Calculations on AlBNP (space group P-6m2) (under +3% shear between [1-100] and [11-20]) with LDA (remark: without LO-TO splitting) yield an ω_max(Γ) of 1056 1/cm.